C₄H₆N₄O₄ (P1̄) was studied in r2SCAN+rVV10, where its energy above hull (E_hull) equals 169 meV atom⁻¹, its atomisation energy per atom equals 4.72 eV atom⁻¹ and its density equals 1.88 g/cc.
Within r²SCAN, YRu₂GeP (I4mm) is found to have a lightness (L*) of 72, an a* of 0.00, a CIELAB yellow-blue coordinate b* of 6 and a chroma C* of 6.
Within r2SCAN+rVV10, Rb₂KAg₃Bi₂ (R3̄m) is found to have a rubidium electric field gradient (Vzz) of 4.64 ×10²¹ V/m², an EFG asymmetry (Rb) of 0.00, an abs(CQ) for Rb of 15.0 MHz, a highest ν_NQR(Rb) of 7.49 MHz, a potassium electric field gradient (Vzz) of -0.189 ×10²¹ V/m² and an EFG asymmetry (K) of 0.00.
Mg8Pd (I4/mmm) was studied in r²SCAN, where its real part of the dielectric function at 633 nm equals -31 and its ε2 at 633 nm equals 19.
Within r²SCAN, Ba₃PaO₆ (R3̄) is found to have a total spin moment M_spin with spin–orbit coupling (SOC) of 0.85 μB per formula unit.
Within r²SCAN, CsNbO3 (P21/c) is found to have a C44 of 18.6 GPa, a C55 of 21.5 GPa, a C66 of 11.3 GPa, a C15 of 4.7 GPa, a C25 of 0.2 GPa and a C35 of -1.8 GPa.
ZnAlPSe (R3m) was studied in r²SCAN, where its effective mass of electrons in the (001) plane equals 0.37 mₑ and its electron effective mass along c equals 0.39 mₑ.
Ti₂Pt₂SnGe (Pm) was studied in r2SCAN shifted to the HSE06 gap, where its computed onset energy in excess of the band gap Eg equals 0.50 eV, its direct absorption edge (α = 10 μm⁻¹) equals 2.25 eV, its α_dir(589 nm) equals 3.3 per μm and its ideal solar conversion efficiency of a 0.5 micron thick PV cell without phonon-assisted absorption equals 18.3 %.
Within r²SCAN, Rb₂In₃ (I4/mmm) is found to have an average volume of rubidium atoms by Bader partitioning of 33.3 Å^3 and an average volume of indium atoms by Bader partitioning of 41.3 Å^3.
Within r2SCAN+rVV10, RbUI₂Br₈ (P1̄) is found to have a separation of the two highest valence bands in the VBM spin channel of 0.00 eV.
Within r2SCAN+rVV10, OsOF₃ (Cmcm) is found to have an average volume of osmium atoms by Bader partitioning of 10.4 Å^3, an average volume of oxygen atoms by Bader partitioning of 11.2 Å^3 and an average volume of fluorine atoms by Bader partitioning of 12.1 Å^3.
Within HSE, Eu2NbVO6 (P21/c) is found to have a computed band gap of 0.6 eV.
Li₄CuTeO₆ (C2) was studied in r2SCAN+U, where its Cu 3d orbital occupancy per atom equals 9.2, its centroid of the occupied Cu 3d PDOS (E_VBM = 0) equals -3.27 eV, its Te 5s orbital occupancy per atom equals 0.7, its centroid of the occupied Te 5s PDOS (E_VBM = 0) equals -9.42 eV, its Te 5p orbital occupancy per atom equals 1.3 and its centroid of the occupied Te 5p PDOS (E_VBM = 0) equals -5.61 eV.
Within r²SCAN, NpFeRh2 (P4/mmm) is found to have an average imaginary part of the interband relative permittivity (800–2500 nm) of 30.
LaPd₂Ga (Pnma) was studied in r²SCAN, where its density of electronic states at εF equals 0.46 per eV per atom.
CaLaRhPt (Amm2) was studied in r²SCAN, where its imaginary part of the interband dielectric function at 3 eV equals 13 and its imaginary part of the interband dielectric function at 5 eV equals 6.7.